stannite Cu2CdSnS4 in I-42m, tetragonal | DFT-r2SCAN | mean linear CTE at 300 K 9.5 ppm/°C | average linear thermal expansion coefficient between 300 and 1000 K 10.4 ppm/°C | mean linear CTE at 300 K (full QHA) 10.0 ppm/°C | mode-averaged Grüneisen parameter ⟨γ⟩ at T = 300 K 1.12 | (∂P/∂T)_V at 300 K 2.0 MPa/K | ΔV_ZP/V_static 0.56 % of volume
Ga8As7N in F-43m, cubic | DFT-r2SCAN | mean linear CTE at 300 K 7.2 ppm/°C | average linear thermal expansion coefficient between 300 and 1000 K 7.9 ppm/°C | mean linear CTE at 300 K (full QHA) 7.5 ppm/°C | mode-averaged Grüneisen parameter ⟨γ⟩ at T = 300 K 0.92 | (∂P/∂T)_V at 300 K 1.6 MPa/K | ΔV_ZP/V_static 0.43 % of volume